Computed values

Formula; Case; Theory; Remark; Result
interstitial O2 in low-density a-InGaZnO4 (5.53 g/cm³); site beside a cavity, triplet O2 when q = 0, no metal–O bond at either end; DD-PBE0; "a learned potential made the glass; not checked against measurements, and a related check on crystals missed; one site in one model; includes a lasting rearrangement of the glass"; effective Hubbard correlation energy U of the defect -0.14 eV
H_i near the SiO2/4H-SiC(1-100) interface; z = 0.9 Å into a-SiO2 (z = 0 at interface 1), nearest bonded atoms 1 O at q = +1 and 1 O at q = -1; HISS; "one site in one model; the H stays a proton, with its electrons on the stack's own atoms; the same calculation in HSE06 missed its lab check"; effective Hubbard correlation energy U of the defect at charge 0 0.14 eV